HSE06 run on LiNi2O4 in Imma (remark: the magnetic order is undecided) finished: magnetic moment = 0.14 Bohr magnetons per atom
r2SCAN run on Re3Y2Si5 in P4/mnc finished: magnetic moment = 0.00 Bohr magnetons per atom
r2SCAN run on NaCl in P6_3/mmc finished: magnetic moment = 0.00 Bohr magnetons per atom
r²SCAN+rVV10 run on Sn3CdAg2Se8 in R-3m finished: magnetic moment = 0.00 Bohr magnetons per atom
r²SCAN0 run on ScPr7Cs24O24 in Cm (remark: 4f moments left out) finished: magnetic moment = 0.00 Bohr magnetons per atom
r2SCAN run on In2Ru in Fddd finished: magnetic moment = 0.00 Bohr magnetons per atom
r²SCAN+rVV10 run on Zr8N8HI8 in Pmm2 finished: magnetic moment = 0.00 Bohr magnetons per atom
r2SCAN run on VNa3Se4 in I-43m finished: magnetic moment = 0.00 Bohr magnetons per atom
r2SCAN run on InSr3P3 in Pnma finished: magnetic moment = 0.00 Bohr magnetons per atom
r²SCAN+rVV10 run on chalcopyrite InCuS2 finished: magnetic moment = 0.00 Bohr magnetons per atom
r2SCAN run on SnAl15Ir24La8 in Cmm2 finished: magnetic moment = 0.00 Bohr magnetons per atom
r2SCAN run on PdSrSi in P6_3/mmc finished: magnetic moment = 0.00 Bohr magnetons per atom
PBEsol run on IrMo3 in Pm-3n finished: magnetic moment = 0.00 Bohr magnetons per atom
r2SCAN run on Cr2MoC in Cmcm finished: magnetic moment = 0.00 Bohr magnetons per atom
r2SCAN run on Sn2Cd4Sr in Cmmm finished: magnetic moment = 0.00 Bohr magnetons per atom
r²SCAN+rVV10 run on Al8In3MoSb12 in P1 (remark: the magnetic order is undecided) finished: magnetic moment = 0.12 Bohr magnetons per atom